DFT results

formula; space group; case; method; remark; result
SrAu5; P6/mmm, hexagonal; averaged over orientations, single crystal with fully diffuse surfaces; PBEsol + a Boltzmann size-effect model; "not checked against measurements; its bulk resistivity comes from a calculation that missed its lab check"; "square-wire resistivity at 295 K (5 nm wide) 48.2 μΩ cm; square-wire resistivity at 295 K (10 nm wide) 31.2 μΩ cm; square-wire resistivity at 295 K (20 nm wide) 22.6 μΩ cm; square-wire resistivity at 295 K (50 nm wide) 17.5 μΩ cm"
Cu3Ti-type Cu3Sn; -; (100) top surface, current in that plane and perpendicular to [001], single crystal with fully diffuse surfaces, with the a axis shorter than b; r2SCAN + a Boltzmann size-effect model; "not checked against measurements; its bulk resistivity comes from a calculation that missed its lab check"; "square-wire resistivity at 295 K (5 nm wide) 22.9 μΩ cm; square-wire resistivity at 295 K (10 nm wide) 14.6 μΩ cm; square-wire resistivity at 295 K (20 nm wide) 10.3 μΩ cm"
WRh3; P63/mmc; (10-10) top surface, current along [0001], single crystal with fully diffuse surfaces; r2SCAN + a Boltzmann size-effect model; "not checked against measurements; its bulk resistivity comes from a calculation that missed its lab check"; "square-wire resistivity at 295 K (5 nm wide) 27.3 μΩ cm; square-wire resistivity at 295 K (10 nm wide) 23.6 μΩ cm; square-wire resistivity at 295 K (20 nm wide) 21.4 μΩ cm"
Ni2ZnGe; Fm-3m, cubic; (110) top surface, current along [1-10], single crystal with fully diffuse surfaces; r2SCAN + a Boltzmann size-effect model; "not checked against measurements; its bulk resistivity comes from a calculation that missed its lab check"; "square-wire resistivity at 295 K (5 nm wide) 30.0 μΩ cm; square-wire resistivity at 295 K (10 nm wide) 22.1 μΩ cm; square-wire resistivity at 295 K (20 nm wide) 18.0 μΩ cm"
Rh2As; Fm-3m, cubic; (111) top surface, current along [10-1], single crystal with fully diffuse surfaces; r2SCAN + a Boltzmann size-effect model; "not checked against measurements; its bulk resistivity comes from a calculation that missed its lab check"; "square-wire resistivity at 295 K (5 nm wide) 26.0 μΩ cm; square-wire resistivity at 295 K (10 nm wide) 15.1 μΩ cm; square-wire resistivity at 295 K (20 nm wide) 9.57 μΩ cm"
Ta (tantalum metal); Im-3m, cubic; averaged over orientations, single crystal with fully diffuse surfaces; r2SCAN+SOC + a Boltzmann size-effect model; not checked against measurements; "square-wire resistivity at 295 K (5 nm wide) 22.8 μΩ cm; square-wire resistivity at 295 K (10 nm wide) 18.4 μΩ cm; square-wire resistivity at 295 K (20 nm wide) 16.3 μΩ cm; square-wire resistivity at 295 K (50 nm wide) 15.2 μΩ cm"
YNi2Ge2; I4/mmm; (111) top surface, current along [1-10], single crystal with fully diffuse surfaces; r2SCAN + a Boltzmann size-effect model; "not checked against measurements; its bulk resistivity comes from a calculation that missed its lab check"; "square-wire resistivity at 295 K (5 nm wide) 54.5 μΩ cm; square-wire resistivity at 295 K (10 nm wide) 42.2 μΩ cm; square-wire resistivity at 295 K (20 nm wide) 35.6 μΩ cm"
YRh2Si2; I4/mmm; (101) top surface, current in that plane and perpendicular to [010], single crystal with fully diffuse surfaces; r2SCAN + a Boltzmann size-effect model; "not checked against measurements; its bulk resistivity comes from a calculation that missed its lab check"; "square-wire resistivity at 295 K (5 nm wide) 35.5 μΩ cm; square-wire resistivity at 295 K (10 nm wide) 24.4 μΩ cm; square-wire resistivity at 295 K (20 nm wide) 19.0 μΩ cm"
Re2C; P63/mmc, hexagonal; averaged over orientations, single crystal with fully diffuse surfaces; r2SCAN + a Boltzmann size-effect model; "not checked against measurements; its bulk resistivity comes from a calculation that missed its lab check"; "square-wire resistivity at 295 K (5 nm wide) 35.2 μΩ cm; square-wire resistivity at 295 K (10 nm wide) 21.9 μΩ cm; square-wire resistivity at 295 K (20 nm wide) 15.1 μΩ cm; square-wire resistivity at 295 K (50 nm wide) 11.2 μΩ cm"
Ni3Si; Pm-3m; (111) top surface, current along [10-1], single crystal with fully diffuse surfaces; r2SCAN + a Boltzmann size-effect model; "not checked against measurements; its bulk resistivity comes from a calculation that missed its lab check"; "square-wire resistivity at 295 K (5 nm wide) 84.7 μΩ cm; square-wire resistivity at 295 K (10 nm wide) 60.7 μΩ cm; square-wire resistivity at 295 K (20 nm wide) 48.0 μΩ cm"
fluorite-type AuIn2; -; averaged over orientations, single crystal with fully diffuse surfaces; PBEsol + a Boltzmann size-effect model; "not checked against measurements; its bulk resistivity comes from a calculation that missed its lab check"; "square-wire resistivity at 295 K (5 nm wide) 29.8 μΩ cm; square-wire resistivity at 295 K (10 nm wide) 18.7 μΩ cm; square-wire resistivity at 295 K (20 nm wide) 13.0 μΩ cm; square-wire resistivity at 295 K (50 nm wide) 9.60 μΩ cm"
MnP-type nickel monosilicide; Pnma, orthorhombic; (100) top surface, current along [010], single crystal with fully diffuse surfaces; r2SCAN + a Boltzmann size-effect model; "not checked against measurements; its bulk resistivity comes from a calculation that missed its lab check"; "square-wire resistivity at 295 K (5 nm wide) 34.1 μΩ cm; square-wire resistivity at 295 K (10 nm wide) 21.8 μΩ cm; square-wire resistivity at 295 K (20 nm wide) 15.4 μΩ cm"
LuNi2Ge2; I4/mmm, tetragonal; (100) top surface, current along [010], single crystal with fully diffuse surfaces; r2SCAN + a Boltzmann size-effect model; "not checked against measurements; its bulk resistivity comes from a calculation that missed its lab check"; "square-wire resistivity at 295 K (5 nm wide) 58.9 μΩ cm; square-wire resistivity at 295 K (10 nm wide) 44.6 μΩ cm; square-wire resistivity at 295 K (20 nm wide) 37.3 μΩ cm"
theta-CuGa2; -; (101) top surface, current along [010], single crystal with fully diffuse surfaces; r2SCAN + a Boltzmann size-effect model; "not checked against measurements; its bulk resistivity comes from a calculation that missed its lab check"; "square-wire resistivity at 295 K (5 nm wide) 18.0 μΩ cm; square-wire resistivity at 295 K (10 nm wide) 12.3 μΩ cm; square-wire resistivity at 295 K (20 nm wide) 9.32 μΩ cm"
YPd2Si2; I4/mmm; (101) top surface, current along [010], single crystal with fully diffuse surfaces; r2SCAN + a Boltzmann size-effect model; "not checked against measurements; its bulk resistivity comes from a calculation that missed its lab check"; "square-wire resistivity at 295 K (5 nm wide) 56.3 μΩ cm; square-wire resistivity at 295 K (10 nm wide) 38.2 μΩ cm; square-wire resistivity at 295 K (20 nm wide) 29.1 μΩ cm"
body-centered cubic magnesium metal; -; (110) top surface, current along [1-11], single crystal with fully diffuse surfaces; r2SCAN + a Boltzmann size-effect model; "not checked against measurements; the phonons aren't converged; the lattice has imaginary phonons at 295 K in one or more functionals"; "square-wire resistivity at 295 K (5 nm wide) 22.8 μΩ cm; square-wire resistivity at 295 K (10 nm wide) 14.5 μΩ cm; square-wire resistivity at 295 K (20 nm wide) 10.2 μΩ cm"
LiPt7; Fm-3m, cubic; (111) top surface, current in that plane and perpendicular to [10-1], single crystal with fully diffuse surfaces; r2SCAN + a Boltzmann size-effect model; "not checked against measurements; its bulk resistivity comes from a calculation that missed its lab check"; "square-wire resistivity at 295 K (5 nm wide) 22.4 μΩ cm; square-wire resistivity at 295 K (10 nm wide) 16.5 μΩ cm; square-wire resistivity at 295 K (20 nm wide) 13.6 μΩ cm"
alpha-ThSi2-type lanthanum disilicide; -; (100) top surface, current in that plane and perpendicular to [010], single crystal with fully diffuse surfaces; r2SCAN + a Boltzmann size-effect model; "not checked against measurements; its bulk resistivity comes from a calculation that missed its lab check"; "square-wire resistivity at 295 K (5 nm wide) 59.0 μΩ cm; square-wire resistivity at 295 K (10 nm wide) 40.8 μΩ cm; square-wire resistivity at 295 K (20 nm wide) 32.0 μΩ cm"
CaNi2Si2; I4/mmm, tetragonal; (111) top surface, current in that plane and perpendicular to [1-10], single crystal with fully diffuse surfaces; r2SCAN + a Boltzmann size-effect model; "not checked against measurements; its bulk resistivity comes from a calculation that missed its lab check"; "square-wire resistivity at 295 K (5 nm wide) 30.4 μΩ cm; square-wire resistivity at 295 K (10 nm wide) 20.9 μΩ cm; square-wire resistivity at 295 K (20 nm wide) 16.2 μΩ cm"
Heusler LuCu2In; Fm-3m; averaged over orientations, single crystal with fully diffuse surfaces; PBEsol + a Boltzmann size-effect model; "not checked against measurements; its bulk resistivity comes from a calculation that missed its lab check"; "square-wire resistivity at 295 K (5 nm wide) 40.7 μΩ cm; square-wire resistivity at 295 K (10 nm wide) 27.1 μΩ cm; square-wire resistivity at 295 K (20 nm wide) 20.2 μΩ cm; square-wire resistivity at 295 K (50 nm wide) 16.2 μΩ cm"
L12 zirconium trialuminide; -; (110) top surface, current along [001], single crystal with fully diffuse surfaces; r2SCAN + a Boltzmann size-effect model; "not checked against measurements; its bulk resistivity comes from a calculation that missed its lab check"; "square-wire resistivity at 295 K (5 nm wide) 29.2 μΩ cm; square-wire resistivity at 295 K (10 nm wide) 19.5 μΩ cm; square-wire resistivity at 295 K (20 nm wide) 14.5 μΩ cm"
HfRh3; Pm-3m; (111) top surface, current along [10-1], single crystal with fully diffuse surfaces; r2SCAN + a Boltzmann size-effect model; "not checked against measurements; its bulk resistivity comes from a calculation that missed its lab check"; "square-wire resistivity at 295 K (5 nm wide) 27.1 μΩ cm; square-wire resistivity at 295 K (10 nm wide) 19.1 μΩ cm; square-wire resistivity at 295 K (20 nm wide) 15.0 μΩ cm"
ZrSi2 (zirconium disilicide); Cmcm, orthorhombic; (101) top surface, current in that plane and perpendicular to [10-1], single crystal with fully diffuse surfaces; r2SCAN + a Boltzmann size-effect model; "not checked against measurements; its bulk resistivity comes from a calculation that missed its lab check"; "square-wire resistivity at 295 K (5 nm wide) 122 μΩ cm; square-wire resistivity at 295 K (10 nm wide) 77.9 μΩ cm; square-wire resistivity at 295 K (20 nm wide) 55.3 μΩ cm"
Al4Ca; I4/mmm, tetragonal; (100) top surface, current in that plane and perpendicular to [010], single crystal with fully diffuse surfaces; r2SCAN + a Boltzmann size-effect model; "not checked against measurements; its bulk resistivity comes from a calculation that missed its lab check"; "square-wire resistivity at 295 K (5 nm wide) 148 μΩ cm; square-wire resistivity at 295 K (10 nm wide) 97.0 μΩ cm; square-wire resistivity at 295 K (20 nm wide) 71.6 μΩ cm"